First-principles data

clean amorphous HfO2 surface, top Hf atom (originally bonded to 5 O), A = 1.19 nm² per surface cell by r2SCAN+rVV10 (remark: one patch of a glass that a learned potential made) => Bader charge of the Hf atom 2.67 e, length of the Hf atom's shortest bond to the surface 2.01 Å
bare monoclinic HfO2(-111), top Hf atom (originally bonded to 6 O) carrying 4 OCH3 (the surface has 4 H on its O atoms), 1.31 nm² cell by r2SCAN+rVV10 (remark: a state may be metastable) => Bader charge of the Hf atom 2.75 e, total Bader charge of the ligands -2.77 e, outward displacement of the Hf atom 0.34 Å, length of the Hf atom's shortest bond to the surface 2.11 Å, number of the Hf atom's remaining bonds to the surface 4
HfF4(100), top Hf atom (originally bonded to 6 F) carrying 1 HCOO (the surface has 1 F fewer), 1.52 nm² cell by r2SCAN+rVV10 => Bader charge of the Hf atom 2.92 e, total Bader charge of the ligands -0.67 e, outward displacement of the Hf atom 0.06 Å, length of the Hf atom's shortest bond to the surface 2.05 Å, number of the Hf atom's remaining bonds to the surface 5